{"formula": "La4RhO7", "sg": "C2/m", "case": "neutral H interstitial, 36-atom cell, from the pure elements", "xc": "PBEsol", "E_form [eV]": -0.66}
{"formula": "C2Ga2Mo3V", "sg": "P3m1", "case": "neutral Mo-on-vanadium antisite, 32-atom supercell, elemental reference states", "xc": "PET-OMat-S (machine-learned potential)", "E_form [eV]": 0.85}
{"formula": "AuSnSb", "sg": "P3m1", "case": "neutral Au vacancy, 27-atom cell, from the pure elements", "xc": "HSE06", "remark": "doubtful: it includes the strain energy of another functional's geometry", "E_form [eV]": 0.62}
{"formula": "In2RhY6", "sg": "P-62m", "case": "neutral In interstitial, 27-atom supercell, elemental reference states", "xc": "HSE06", "remark": "doubtful: it includes the strain energy of another functional's geometry", "E_form [eV]": 0.03}
{"formula": "Al4CoCu5", "sg": "C2/m", "case": "neutral Co-on-Cu antisite (next to 5 Al, 2 Co and 4 Cu), 30-atom supercell, elemental reference states", "xc": "MACE-MPA-0 (machine-learned potential)", "E_form [eV]": -0.20}
{"formula": "Bi3S2Te", "sg": "P-3m1", "case": "neutral S vacancy (6-fold site), 48-atom supercell, elemental reference states", "xc": "SevenNet-0+D3(BJ) (machine-learned potential)", "E_form [eV]": 1.78}
{"formula": "In2LaMgZn", "sg": "I-4m2", "case": "neutral Zn vacancy, 25-atom supercell, elemental reference states", "xc": "PET-OMat-S (machine-learned potential)", "E_form [eV]": 1.00}
{"formula": "Al2GaLa5", "sg": "I4/mcm", "case": "neutral Ga vacancy, 32-atom supercell, elemental reference states", "xc": "SOGGA", "remark": "doubtful: it includes the strain energy of another functional's geometry", "E_form [eV]": 1.99}
{"formula": "BaSO4", "sg": "Pnma", "case": "neutral Ba vacancy, 48-atom cell, from the pure elements", "xc": "HSE06", "remark": "doubtful: it includes the strain energy of another functional's geometry", "E_form [eV]": 13.08}
{"formula": "Hf2Mo3N6Ti", "sg": "P1", "case": "neutral Mo vacancy (site 3 of 3), 36-atom supercell, elemental reference states", "xc": "PBEsol", "E_form [eV]": 1.48}
{"formula": "Ti5TaSb2", "sg": "P-4m2", "case": "neutral Ti vacancy (site 2 of 2), 32-atom cell, from the pure elements", "xc": "HSE06", "remark": "doubtful: it includes the strain energy of another functional's geometry", "E_form [eV]": 1.31}
{"formula": "ordered InP0.5As0.25Sb0.25", "sg": "P3m1", "case": "neutral Sb-on-In antisite (next to 1 As and 3 Sb), 32-atom supercell, elemental reference states", "xc": "MACE-MPA-0 (machine-learned potential)", "E_form [eV]": 0.93}